We ran DFT-HSE06 on a manganese dopant on a nickel site in MgNiO2 (space group Pmmm) (substitution level 1/8) and found that its theoretical widest band gap in the vicinity of the Fermi level is 3.521 eV, its theoretical gap between the highest occupied and lowest unoccupied levels is 3.521 eV, its total spin moment per cell is 3 μ_B and its maximum atom-resolved spin moment is 4.331 μ_B.

When Fe substituting for Ag in chalcopyrite AgAlS2 (space group I-42d) (1 in 8) is calculated with DFT-HSE06, the theoretical widest band gap in the vicinity of the Fermi level is 1.303 eV, the theoretical gap between the highest occupied and lowest unoccupied levels is 1.247 eV, the total spin moment per cell is 3 μ_B and the maximum atom-resolved spin moment is 2.805 μ_B. Experiment gives undoped AgAlS2 (chalcopyrite, I-42d) a band gap of 3.13 eV.

We ran DFT-r2SCAN on a neutral Ca vacancy in NaCaCoH6 (space group F-43m) (36-atom cell) and found that its theoretical widest band gap in the vicinity of the Fermi level is 1.805 eV and its theoretical gap between the highest occupied and lowest unoccupied levels is 0.000 eV.

We ran B3LYP on In5Ga3P3As5 (space group Pmm2) and found that its theoretical widest band gap in the vicinity of the Fermi level is 1.022 eV and its theoretical gap between the highest occupied and lowest unoccupied levels is 1.022 eV.

When lonsdaleite Ge is calculated with r2SCAN0 (remark: doubtful: the run may have ended in a false, metastable or unconverged electronic or spin state), the theoretical widest band gap in the vicinity of the Fermi level is 0.413 eV and the theoretical gap between the highest occupied and lowest unoccupied levels is 0.413 eV.

When neutral antisite gallium on the aluminum sublattice (site 2 of 3) in Ga2Al3N2P3 (space group P1) (30 atoms/cell) is calculated with DFT-HSE06, the theoretical widest band gap in the vicinity of the Fermi level is 0.754 eV and the theoretical gap between the highest occupied and lowest unoccupied levels is 0.754 eV.

We ran DFT-HSE06 on a calcium dopant on a magnesium site (site 2 of 2) in MgS (space group Pmmn) (substitution level 1/24) and found that its theoretical widest band gap in the vicinity of the Fermi level is 4.380 eV and its theoretical gap between the highest occupied and lowest unoccupied levels is 4.380 eV.

When PbZn3S4 (space group P-43m) is calculated with DFT-HSE06, the theoretical widest band gap in the vicinity of the Fermi level is 1.530 eV and the theoretical gap between the highest occupied and lowest unoccupied levels is 1.530 eV.

When SnGe8Si3 (space group P3m1) is calculated with HISS, the theoretical widest band gap in the vicinity of the Fermi level is 0.409 eV and the theoretical gap between the highest occupied and lowest unoccupied levels is 0.409 eV.

We ran MS-PBEl on Sr4N2BrI (space group R-3m) and found that its theoretical widest band gap in the vicinity of the Fermi level is 2.238 eV and its theoretical gap between the highest occupied and lowest unoccupied levels is 2.238 eV.

We ran DFT-r2SCAN on an antimony dopant on an arsenic site (next to 4 Ga) in ordered In0.375Ga0.625As (space group Fmm2) (substitution level 1/16) and found that its theoretical widest band gap in the vicinity of the Fermi level is 0.372 eV and its theoretical gap between the highest occupied and lowest unoccupied levels is 0.372 eV.

We ran HISS on neutral antisite selenium on the sulfur sublattice (site 3 of 3) in Mg2Pb2S3Se (space group Pm) (32 atoms/cell) and found that its theoretical widest band gap in the vicinity of the Fermi level is 1.424 eV and its theoretical gap between the highest occupied and lowest unoccupied levels is 1.424 eV.

We ran B3LYP on NaSr2RuO6 (space group P21/c) (remark: doubtful) and found that its theoretical widest band gap in the vicinity of the Fermi level is 1.421 eV.

When a neutral missing bromine atom in RbGeSbBr6 (space group P312) (27 atoms/cell) is calculated with DFT-HSE06 (remark: doubtful), the theoretical widest band gap in the vicinity of the Fermi level is 1.353 eV.

When As substituting for P in PbBiPO5 (space group P-1) (1 in 6) is calculated with DFT-HSE06, the theoretical widest band gap in the vicinity of the Fermi level is 4.634 eV and the theoretical gap between the highest occupied and lowest unoccupied levels is 4.634 eV.

When a titanium dopant on an yttrium site (site 2 of 3) in Y3Sc2InN6 (space group Cm) (substitution level 1/6) is calculated with r2SCAN+SOC, the theoretical widest band gap in the vicinity of the Fermi level is 0.939 eV and the theoretical gap between the highest occupied and lowest unoccupied levels is 0.000 eV.